Simulation summary

[r2SCAN] Cl at the asymmetric 70° grain boundary (10 -6 -4 1)/(8 -6 -2 -9) in hcp Ru, lowest arrangement found, 7.94 solute atoms per nm² (remark: not checked against measurements; the solute changed the boundary's structure; a lower structure may exist): average E_seg per solute atom with respect to the preferred site in bulk Ru, negative if bound = -4.05 eV